Compound	Method	Remark	Thermodynamic threshold (T = 0 K) [eV]
Cl⁻ production by DEA to gas-phase ScCl3(OH2) with ScCl2(OH2) as the neutral fragment	CCSD(T)//ωB97X-D3(BJ)	not checked against measurements	1.85
the gas-phase ion-pair formation e⁻ + GeCl3I → GeCl2I⁺ + Cl⁻ + e⁻	PBE0-D3(BJ)//ωB97X-D3(BJ)	not checked against measurements	8.26
gas-phase dissociative ionization e⁻ + Hf(NH2)(NMe2) → Hf(NMe2)⁺ + NH2 + 2 e⁻	r2SCAN-D4//ωB97X-D3(BJ)	not checked against measurements	10.05
polar dissociation of an isolated AlH2(OH) molecule to AlH2⁺ and OH⁻ by electron impact	ωB97M-V//ωB97X-D3(BJ)	not checked against measurements	10.85